First-principles data

| formula | space group | system | functional | result |
|---|---|---|---|---|
| CN3Nb2Ta2 | P3m1 | - | PET-MAD-S 1.6 (machine-learned potential) | Hill shear modulus 192.1 GPa; Young's modulus E in the Hill approximation 464.3 GPa; elastic constant C11 483.7 GPa; elastic constant C12 123.4 GPa; elastic constant C13 144.9 GPa; elastic constant C33 614.7 GPa |
| IrPbV | F-43m | - | PET-OMat-S (machine-learned potential) | Hill shear modulus 8.03 GPa; Young's modulus E in the Hill approximation 23.69 GPa; elastic constant C11 194.2 GPa; elastic constant C12 140.0 GPa; elastic constant C44 2.41 GPa; Poisson's ratio (Voigt–Reuss–Hill average) 0.475 |
| CSi9 | R3m | - | SevenNet-l3i5 (machine-learned potential) | Hill shear modulus 46.45 GPa; Young's modulus E in the Hill approximation 119.6 GPa; elastic constant C11 140.8 GPa; elastic constant C12 55.55 GPa; elastic constant C13 64.48 GPa; elastic constant C33 207.7 GPa |
| NbRhAg2 | P4/mmm | on the lattice of NbRhCo2 | PET-OMAD-S (machine-learned potential) | Hill shear modulus 114.4 GPa; Young's modulus E in the Hill approximation 319.9 GPa; elastic constant C11 626.5 GPa; elastic constant C12 413.4 GPa; elastic constant C13 509.0 GPa; elastic constant C33 611.0 GPa |
| AlBiO3 | R-3 | - | PBEsol | Hill shear modulus 30.80 GPa; Young's modulus E in the Hill approximation 74.66 GPa; elastic constant C11 203.5 GPa; elastic constant C12 63.32 GPa; elastic constant C13 18.93 GPa |
| Cd3MgSeTe3 | P3m1 | - | PET-MAD-S 1.6 (machine-learned potential) | Hill shear modulus 10.96 GPa; Young's modulus E in the Hill approximation 30.05 GPa; elastic constant C11 53.74 GPa; elastic constant C12 32.21 GPa; elastic constant C13 27.88 GPa; elastic constant C33 64.59 GPa |
| Ca4YScS6 | C2/m | - | MACE-MPA-0 (machine-learned potential) | Hill shear modulus 44.49 GPa; Young's modulus E in the Hill approximation 108.5 GPa; Poisson's ratio (Voigt–Reuss–Hill average) 0.219; longitudinal wave velocity of the polycrystalline aggregate 6.334 km/s; polycrystalline transverse sound velocity 3.800 km/s; Debye temperature ΘD from the average sound velocity 447.6 K |
| Al3Co5FeSi3 | Imm2 | - | MACE-MPA-0 (machine-learned potential) | Hill shear modulus 116.4 GPa; Young's modulus E in the Hill approximation 300.9 GPa; frequency of the highest optical mode at Γ in the computed cell 390.8 cm⁻¹; E_mix (ref. Co2AlSi and Fe2AlSi, both Fm-3m) -18.35 meV atom⁻¹; Poisson's ratio (Voigt–Reuss–Hill average) 0.293; longitudinal wave velocity of the polycrystalline aggregate 7.756 km/s |